With DFT-LDA, we obtain for strontium molybdate (Cmcm) a calculated Eg (direct) of 3.809 eV.
Calculations on ScSO (Cmce) with HSE06 hybrid DFT yield a calculated Eg (direct) of 2.039 eV.
Calculations on PtAg3 (Pm-3m) (+2% biaxial strain in the (111) plane) with mBEEF (remark: doubtful) yield a ⟨vF⟩ of 9.564 10⁵ m/s.
With BLYP, we obtain for YCuSe2 (P2/m) an atomic volume of 25.2 Å3/atom.